DFT results

Q: What does r2SCAN give for NaCd (Fd-3m)?
A: The heat of formation is -0.11 eV per atom.

Q: What does r2SCAN give for orthorhombic GeS$_{2}$ (gap: HSE06, wavelength: 589, thickness: 500)?
A: The theoretical Kane parameter E$_{p}$ for the transition across the lowest direct bandgap is 0.05 eV.

Task: estimate the r2SCAN, for the best-conducting or the mean polarisation result for MoGeSi (#107).
Answer: photon energy for an interband contribution of 1 to the imaginary permittivity (light polarized along the best-conducting direction or polarization-averaged) 0.72 eV

Task: estimate the HSE06 result for Cu$_{3}$TaTeSe$_{2}$S (#8).
Answer: heat of formation -0.62 eV per atom

Q: What does r2SCAN give for the lithium barium lead oxide Li$_{2}$BaPbO$_{4}$ (#121)?
A: The theoretical energy gap is 2.05 eV.

Q: What does Boltzmann transport with scattering in proportion to the density of states (r2SCAN's bands fitted to HSE06's, with spin-orbit coupling) give for the thallium silver telluride Tl$_{3}$AgTe$_{2}$ (#14) (temperature: 300, bands: hse06, doping: 19)?
A: The S (n$_{e}$ = 10¹⁹ cm⁻³, T = 300 K, τ⁻¹ ∝ DOS) is -44 μV K⁻¹ and the thermopower at room temperature for 10¹⁹ cm⁻³ hole doping with a scattering rate proportional to the density of states is 277 μV K⁻¹.

Task: estimate the r2SCAN result for the strontium tantalum nitride Sr$_{5}$TaN$_{5}$ (#57).
Answer: shear modulus μ 38 GPa and Young's modulus E 98 GPa

Task: estimate the HSEsol result for CuIn3Sb2Te2 (P-4m2).
Answer: electronic part of the relative permittivity (ε$_{el}$) 11.73, lowest Γ-point optical vibrational wavenumber 39 cm-1 and highest Γ-point phonon frequency including LO–TO splitting 199 cm-1

Q: What does r2SCAN give for Ta5Nb5Mo2 (P4/mmm)?
A: The incompressibility is 200 GPa.

Q: What does r2SCAN, for the best-conducting or the mean polarisation give for CaNiRuB2 (I-4m2) (remark: above a zero of ε1 at 0.37 eV that is too damped to count)?
A: The lowest plasmon excitation energy (polarization-averaged or polarized along the best-conducting direction) is 7.02 eV.

Q: What does the bands' velocities (r2SCAN, with PBEsol's spin-orbit correction) give for the Sr-La-Ir compound SrLa$_{8}$Ir$_{4}$ (#12)?
A: The plasma frequency (r2SCAN, with any SOC correction) is 1.64 eV.

Task: estimate the r2SCAN+U result for the lanthanum molybdenum oxide LaMoO$_{3}$ (#62) (temperature: 300).
Answer: Γ$_{4ph}$/Γ$_{total}$ of heat-carrying phonons at room temperature (r2SCAN+U, BTE) 8.0 % and MFP above which phonons contribute half of κ$_{L}$ at room temperature from the Boltzmann transport equation with r²SCAN+U 46.5 nm

Task: estimate the r2SCAN+rVV10 result for Hg$_{2}$Ge$_{2}$As$_{3}$P (#5).
Answer: luminous transmittance in daylight (10 nm film) 33 %, plasmonic FOM (−Re ε/Im ε) at 633 nm 0.00, reflectivity at 633 nm 44 %, reflectance contrast between polarisations at 633 nm 5 points and a* − b* 7.6

Experiment gives Ta3N5 (Cmcm) a density of 9.85 g/cm³.
Q: What does r2SCAN give for the tantalum nitride Ta$_{3}$N$_{5}$ (#63)?
A: The ρ is 9.95 g/cm3, the decomposition energy ΔE$_{d}$ (compound minus competing phases) is -114 meV per atom and the cohesive energy is 7.25 eV per atom.

Task: estimate the r2SCAN result for a (111) slab of B2 ZrIr.
Answer: surface formation energy 1.55 J/m2

Q: What does Boltzmann equation in r2SCAN give for the tin selenide Sn$_{5}$Se$_{7}$ (#12)?
A: The proportion of κ$_{L}$ due to wave-like phonon tunnelling at room temperature (Boltzmann equation, r2SCAN) is 17.88 % and the r2SCAN Boltzmann-equation mean phonon linewidth relative to frequency at room temperature is 4.25 %.